Calculated properties

Q: What does DFT-r2SCAN give for Ba2IrO5 (Pnma)?
A: The bulk modulus B_0 is 90 GPa.

Task: estimate the r2SCAN+rVV10 shifted to the HSE06 gap result for NpBiRb₂S₄ (P2/m).
Answer: calculated absorption onset relative to the band gap 0.17 eV, E_onset (direct absorption, α = 10/μm) 4.14 eV, direct absorption coefficient at 589 nm 1.2 per μm and η_max of an ideal 0.5 μm thick solar cell (direct transitions only) 19.7 %

Q: What does DFT-r2SCAN give for Co₃S₈ (R-3)?
A: The mean Bader basin volume V_Bader of Co is 9.4 Å³ and the mean Bader basin volume V_Bader of S is 17.1 Å³.

Task: estimate the DFT-r2SCAN result for IrIn5 (I4/mcm).
Answer: imaginary dielectric function ε_2 (interband only) at 0.5 eV 60, imaginary dielectric function ε_2 (interband only) at 0.75 eV 41, imaginary dielectric function ε_2 (interband only) at 1 eV 24, imaginary dielectric function ε_2 (interband only) at 1.25 eV 21, imaginary dielectric function ε_2 (interband only) at 1.5 eV 24 and imaginary dielectric function ε_2 (interband only) at 2 eV 38

Q: What does DFT-HSE06 give for Ta₂Lu₂O₇Cl₂ (C2/m)?
A: The calculated bandgap energy is 4.55 eV.

Q: What does DFT-r2SCAN give for RhSc₄Te (Pnma)?
A: The ΔH_f is -0.84 eV/atom.

Task: estimate the DFT-r2SCAN result for TiHfAs₂Te₂ (Imm2).
Answer: average partial charge on hafnium by Bader partitioning 1.68 e, average partial charge on titanium by Bader partitioning 1.44 e, average partial charge on arsenic by Bader partitioning -0.84 e and average partial charge on tellurium by Bader partitioning -0.72 e

Task: estimate the DFT-r2SCAN result for SrCu4As2 (R-3m).
Answer: Cu 3d electron count per atom (filled states) 9.8, mean energy of the filled copper 3d states measured from the Fermi level -3.19 eV, As 4s electron count per atom (filled states) 1.7, mean energy of the filled arsenic 4s states measured from the Fermi level -11.67 eV, As 4p electron count per atom (filled states) 4.4 and mean energy of the filled arsenic 4p states measured from the Fermi level -3.76 eV

Task: estimate the r2SCAN+rVV10 result for VOTe (Pmmn).
Answer: relative change in magnetic moment per unit volumetric strain, (dM/M)/(dV/V) 0.27 and bulk modulus 37.3 GPa

Q: What does DFT-r2SCAN give for Na2ZrSe3 (C2/m)?
A: The conduction-band effective mass is 0.83 m₀.

Task: estimate the r2SCAN+rVV10 shifted to the HSE06 gap result for C₁₆H₁₂N₂OS (P-1).
Answer: refractive index at 589 nm in a direction 48° from the a axis 1.80, refractive index (589 nm, 17° from c) 1.91 and 589 nm refractive index along an indicatrix axis inclined at 42° to b 2.05

Q: What does DFT-r2SCAN give for Fe₄YBaO₇ (P2₁)?
A: The paramagnetic Curie–Weiss temperature is -361 K.